transition-state theory on optB88-vdW//r²SCAN+rVV10 predicts that the reaction N-H* + HfI4 → N-HfI3* + HI on β-Si3N4(0001) with mixed OH/NH termination (6.0 and 6.0 groups per nm², respectively) (1.50 nm² cell, gas at 10 Pa) (remark: r2SCAN+rVV10 missed its lab check on sticking probabilities; includes a surface proton's move; other bonds change too; the saddle may be that of another motion; the slab has a lower form; with estimated vibrations) has a log10 of the rate constant from the adsorbed state in s⁻¹ at 250 °C of -6.9.

binary-encounter-Bethe (BEB) theory on Hartree-Fock orbitals with an ωB97M-V threshold predicts that gaseous SeOF (name: fluorooxoselenium) (remark: not checked against measurements) has an electron-impact TICS at 100 eV of 5.35 Å², an electron-impact TICS at 200 eV of 4.59 Å², an electron-impact TICS at 500 eV of 2.87 Å² and an electron-impact TICS at 1000 eV of 1.79 Å².

DD-PBE0 predicts that O_i in a-In-Ga-Zn-O (In:Ga:Zn = 2:1:2) (mean over sites, Fermi level at the conduction band minimum, against ½O2) (remark: a learned potential made the glass; not checked against measurements, and a related check on crystals missed) has a formation energy in charge state 0 of 0.88 eV and a formation energy in charge state -2 of -1.29 eV.

ωB97X-D3(BJ) predicts that the product complex of the gas-phase ligand exchange Ru(Me-amd)2(CO)2 + Al(CH3)3 → Ru(Me-amd)(CH3)(CO)2 + Al(Me-amd)(CH3)2 (singlet; Me-amd: N,N'-dimethylacetamidinate) has an Al-N internuclear distance for the bond formed in going from reactants to products of 1.97 Å and a Mayer bond order of the Al–N bond formed in the reaction of 0.54.

CCSD(T)//ωB97X-D3(BJ) gives the bimolecular gas-phase exchange Ir(CH2CHCH2)(CO)3 + Al(CH3)3 → Ir(CH3)(CO)3 + Al(CH2CHCH2)(CH3)2 (remark: not checked against measurements) an enthalpy of reaction at 298 K of 55.1 kJ/mol.

PBE0-D3(BJ) gives the gas-phase reaction Ti(OMe)4(NMe3) → Ti(OMe)4 + NMe3 a Ti-N bond distance to the departing ligand in the reactant complex of 2.377 Å, a total Wiberg-Mayer bond index to the leaving ligand of 0.21, a relaxed stretching force constant of the bond being broken of 61 N/m, a Q_Bader(L), L = leaving ligand, reactant geometry of 0.07 e and an electronic bond dissociation energy without fragment relaxation of 103 kJ/mol.

rev-vdW-DF2//r²SCAN+rVV10 gives hydroxylated wurtzite ZnO(0001), with 5.6 bridging OH per nm², after replacing 5.5 OH per nm² by Br (1.08 nm² cell) (remark: the polar slab has an unscreened field) a vacuum level shift relative to the unmodified surface, referenced to the electrostatic potential deep in the slab of 2.75 eV.

r²SCAN+rVV10 predicts that the reaction [C2H3O2]* + HfCp2Cl2 → Cl* + [C2H3O2]Hf(C5H5)2Cl (HfCp2Cl2 = dichlorobis(cyclopentadienyl)hafnium) at a full inhibitor layer of acetic acid (bound by AcOH + OH* → C2H3O2* + H2O; 3.4 per nm²) on OH-terminated amorphous SiO2 (4.1 OH nm⁻²) (1.45 nm² cell) (remark: not checked against measurements; one patch of a glass that a learned potential made; the slab has a lower form) has an E(separated products) − E(separated reactants) of 0.36 eV.

r²SCAN + Boltzmann transport with a constant relaxation time predicts that CrB-type yttrium monosilicide (r2SCAN structure, axes c < a < b) (remark: this method missed its lab check on Hall coefficients for a constant mean free path; so anisotropic that a polycrystal's value can lie far from the mean) has an ordinary low-field Hall coefficient R_H for B ∥ a at 295 K (negative for electrons) of 0.932 ×10⁻¹⁰ m³/C, an ordinary R_H (B ∥ b, B → 0, 295 K) of 7.24 ×10⁻¹⁰ m³/C, a weak-field ordinary Hall constant at 295 K for a c-axis field (positive if hole-like) of 5.15 ×10⁻¹⁰ m³/C and an ordinary R_H at 295 K (low-field limit, directional average, negative if electron-like) of 4.44 ×10⁻¹⁰ m³/C.

optB88-vdW//r²SCAN+rVV10 predicts that the reaction C3H9OSi* + H2O → C3H10OSi + OH* at a full inhibitor layer of (dimethylamino)trimethylsilane (bound by SiMe3(NMe2) + H* → SiC3H9* + C2H7N; 2.7 per nm²) on amorphous MoO3 with 4.1 OH/nm² (model of the native oxide on Mo) (1.46 nm² cell) (remark: r2SCAN+rVV10 missed its lab check on layers' densities and losses; one patch of a glass that a learned potential made) has a reaction energy before product desorption, relative to the separated reactants of -0.09 eV, an E(separated products) − E(separated reactants) of 0.85 eV and a desorption energy of the gaseous by-product of 0.94 eV.

r²SCAN+rVV10 on rev-vdW-DF2 geometries gives an ordered monolayer of the phosphonic acid C11H23O3P (R-PO(OH)2 → RPO3H* + H*, R = undec-10-enyl, H* on a surface anion) on HfO2(-111) (monoclinic, clean surface) (4.58 molecules per nm², 2 per cell) (remark: not checked against measurements; a proton has passed between the heads, so the equation gives their average form) a SAM formation energy per molecule vs the unfunctionalized surface and gas-phase precursor (negative if exothermic) of -3.66 eV.

LAK on r²SCAN geometries gives an In atom (bonded to 5 O; 3.29 Å from the defect) at an O vacancy holding one H (charge +1; as H on metal; the missing O was bonded to 2 In and 1 Ga; nearest metals In at 2.0 Å, In at 2.2 Å, Ga at 2.9 Å, In at 3.3 Å and In at 3.9 Å) in amorphous In-Ga-Zn oxide (In:Ga:Zn = 4:1:1) (remark: such values missed their lab check, which had only other elements; a learned potential made the glass; includes a lasting rearrangement of the glass) a quadrupole coupling constant C_Q of ¹¹⁵In of 118 MHz.

DLPNO-CCSD(T)/CBS//B3LYP-D4 plus ωB97M-V/SMD solvation gives the aqueous cleavage of the Si-As bond of SiH2(OH)-AsH2 (a cluster model of arsenic-doped silicon) by HF2⁻ (3 further explicit waters, etchant at 1 mol/L, associative path) (remark: this method missed its lab check) a Gibbs free energy barrier at 25 °C (largest rise from the reactants or any preceding minimum) of 49.9 kJ/mol and a log₁₀(k_TST/s⁻¹) per bond (25 °C, [etchant] = 1 M) of 4.1.

LDA predicts that perovskite-structured SrHfO3 ((110) film at 0% biaxial strain, space group P-1, pseudocubic axes a ≤ b) (remark: the same calculation in r2SCAN+rVV10 missed its lab check; r2SCAN+rVV10 missed a lab check of how strain shifts anatase's soft mode) has a soft-mode wavenumber along a of 129 1/cm, a soft-mode wavenumber along b of 190 1/cm, a soft-mode wavenumber along c of 190 1/cm, a fractional soft-mode contribution to ε_ion along a of 0.24, a soft-mode fraction of the ionic dielectric constant along b of 0.20 and a proportion of the ionic dielectric response along c arising from the soft phonon of 0.20.

r2SCAN gives wurtzite GaN with Mg on 4.17% of the cation sites and O on 4.17% of the anion sites (stress-free, one quasi-random Ga46Mg2N46O2 cell, uniform polarization reversal through the layered hexagonal structure) (remark: the same calculation in r2SCAN+rVV10 missed its lab check; real films switch at far lower fields) a forward intrinsic coercive field (maximum-slope estimate from the switching path) of 38.3 MV/cm and a backward intrinsic coercive field (maximum-slope estimate from the switching path) of 38.2 MV/cm.

RPBE on rescaled r²SCAN geometries predicts that a free-standing (110) nanofilm (thickness 2.95 nm) of ruthenium aluminide (#221) (14 atomic layers, with 7.9 H atoms/nm² adsorbed in an ordered layer on the top face) (remark: a slightly lower magnetic state may exist) has a DOS(E_F) normalised by the number of atoms in the conductor of 0.860 states/(eV atom).

LAK on r²SCAN geometries gives an O atom (bonded to 2 In and 2 Ga; 3.73 Å from the defect) at interstitial H (charge +1; as a hydroxyl; nearest metals In at 2.6 Å, In at 2.7 Å, In at 2.7 Å, In at 3.0 Å and Ga at 3.0 Å) in a-InGaO (In:Ga = 1:1) (remark: such values missed their lab check; a learned potential made the glass; includes a lasting rearrangement of the glass) a nuclear quadrupole coupling constant C_Q of ¹⁷O of 2.50 MHz.

HSE06 ΔSCF on r²SCAN+rVV10 geometries gives a surface Zn atom (bonded to 3 O, and to Cl of the adsorbate; 1.7 Å below the adsorbate-free surface's top heavy atom) beside intact adsorbed MoO2Cl2 on clean surface of InGaZnO4 in the amorphous phase (coverage 0.86 per nm²) (remark: its lab check passed, but had no case like this; one small patch, and a learned potential made the glass; partly dissociated, with a bond stretched by over 18%; its calibration, in a metal, may not carry over; at best metastable, as a reacted form is lower) a Zn 2p3/2 binding energy (referenced to the vacuum level of the adsorbate-free surface, calibrated to one measured line) of 1027.95 eV.

RPBE//rev-vdW-DF2 predicts that the surface reaction CH3Cl_ads → CH3_ads + Cl_ads on TiN(100), N/Ti termination (remark: a structure isn't fully relaxed; the reactant is unbound in this method, so this means little) has an E_TS − E_IS, with the adsorbed reactant as initial state of 0.42 eV.

PBEsol gives the band of the Si-H stretch of SiH bonded to three Si (one mode per cell) at the reacting site after the step NH3(g) → NH2* + H* (at the two atoms of one dimer (bare Si and bare Si)) on clean (2 × 1) Si(001) surface (2.4 nm² cell) (remark: not checked against measurements; the product may have lower forms) an integrated IR absorption intensity per cell, polarised along the surface normal of 13 km/mol.

HSE06-D3(BJ)//r²SCAN+rVV10 predicts that the reaction PH3(g) → PH2* + H* (dissociative adsorption) at the two atoms of one dimer (bare As and bare As) on bare c(4×4)β-reconstructed GaAs(001) surface (the dimer is the middle one of its block, 1.28 nm² cell) (remark: r2SCAN+rVV10 missed its lab check on barriers) has an activation barrier from the adsorbed state of 2.02 eV, a transition-state energy relative to the separated reactants of 1.62 eV and an overall energy barrier (largest rise from any state to a later one) of 2.02 eV.

LAK on r²SCAN geometries predicts that an In atom (bonded to 5 O at 2.05 to 2.29 Å) in amorphous oxide with a metal composition of In:Ga:Zn = 2:1:1 (defect-free, quenched sample 6) (remark: such values missed their lab check, which had only other elements; a learned potential made the glass; the sign means little, as η is near 1) has a quadrupole coupling constant C_Q of ¹¹⁵In of 227 MHz.

r²SCAN+rVV10 predicts that the band of the O-H stretch of weakly hydrogen-bonded OH bonded to Al (the higher in wavenumber of 2 such; one mode per cell) on (0001) surface of AlN with three quarters of the outermost aluminum atoms bonded to OH and the remainder to H2O (1.0 nm² cell) (remark: the slab has an unscreened polarization field; noisy force constants) has a Cartesian interatomic force constant along the bond of 49.5 eV/Å².

scalar-relativistic r²SCAN gives a pair of neutral La and W atoms in vacuum (lowest electronic state found, relative to the separate atoms) (remark: not checked against measurements; r2SCAN's free La atom has a configuration that isn't the lowest in CCSD(T); lacks spin-orbit coupling, which matters here) a V(r = 1.8 Å) of 3.311 eV, a V(r = 2 Å) of -1.699 eV and a V(r = 2.2 Å) of -2.963 eV.